Simulation summary

An O atom (bonded to 2 In, 1 Ga and 1 Zn; to 1 In, 1 Ga and 1 Zn without the defect; 3.37 Å from the defect) at an O vacancy with one H 2.2 Å away (charge -1; as H on metal; the missing O was bonded to 2 In and 1 Ga; the metals nearest to the vacant site are In at 1.4 Å, In at 1.9 Å, Ga at 2.9 Å, Zn at 3.0 Å and Ga at 3.1 Å) in reduced-density amorphous InGaZnO$_{4}$ (ρ = 5.53 g cm⁻³) was studied in LAK on r2SCAN geometries (remark: such values missed their lab check; a learned potential made the glass; it may ionize in a larger cell; metals trap two of the electrons, and in HSE06 such forms are almost never as stable as charge +1), where its quadrupole coupling C_Q of ¹⁷O equals 4.04 MHz.

An O atom (bonded to 2 In and 1 Ga; 3.02 Å from the defect) at interstitial H (charge -1; as H on metal; nearest metals Ga at 1.9 Å, In at 1.9 Å, Ga at 3.0 Å, Ga at 3.2 Å and Ga at 3.3 Å) in amorphous In-Ga-Zn oxide (In:Ga:Zn = 2:3:1) was studied in HSE06 on r2SCAN geometries (remark: such values missed their lab check; a learned potential made the glass; usually not the lowest form at this charge), where its quadrupole coupling C_Q of ¹⁷O equals 5.65 MHz.

Within LAK on r2SCAN geometries, an O atom (bonded to 3 Ga; 3.37 Å from the defect) at an O vacancy (charge 0; the missing O was bonded to 3 Ga; nearest metals Ga at 1.5 Å, Ga at 1.7 Å, Ga at 2.9 Å, Ga at 3.0 Å and Zn at 3.5 Å) in a-Ga-Zn-O (cation ratio Ga:Zn = 5:1) (remark: such values missed their lab check; a learned potential made the glass) is found to have a quadrupole coupling C_Q of ¹⁷O of -3.15 MHz.

An O atom (bonded to 1 Ga and 2 Zn at 1.82 to 1.96 Å) in a-Ga-Zn-O (cation ratio Ga:Zn = 1:1) (defect-free, quenched sample 3) was studied in HSE06 on r2SCAN geometries (remark: such values missed their lab check; a learned potential made the glass), where its quadrupole coupling C_Q of ¹⁷O equals 5.04 MHz.

An O atom (bonded to 3 Ga at 1.90 to 1.95 Å) in amorphous Ga$_{2}$O$_{3}$ (a-Ga$_{2}$O$_{3}$) (defect-free, quenched sample 8) was studied in HSE06 on r2SCAN geometries (remark: such values missed their lab check; a learned potential made the glass), where its quadrupole coupling C_Q of ¹⁷O equals 6.27 MHz.

An O atom (bonded to 4 In at 2.15 to 2.29 Å) in a-In-Ga-O (cation ratio In:Ga = 3:1) (defect-free, quenched sample 6) was studied in r2SCAN meta-GGA (remark: such values missed their lab check; a learned potential made the glass), where its quadrupole coupling C_Q of ¹⁷O equals 2.41 MHz and its field-gradient asymmetry η equals 0.17.

An O atom (bonded to 1 In and 2 Ga at 1.84 to 2.13 Å) in amorphous 1:2:1 indium-gallium-zinc oxide (defect-free, quenched sample 8) was studied in HSE06 on r2SCAN geometries (remark: such values missed their lab check; a learned potential made the glass), where its quadrupole coupling C_Q of ¹⁷O equals 5.91 MHz.

An O atom (bonded to 3 Ga at 1.84 to 1.96 Å) in a-Ga-Zn-O (cation ratio Ga:Zn = 1:2) (defect-free, quenched sample 5) was studied in r2SCAN meta-GGA (remark: such values missed their lab check; a learned potential made the glass), where its quadrupole coupling C_Q of ¹⁷O equals 4.24 MHz and its field-gradient asymmetry η equals 0.50.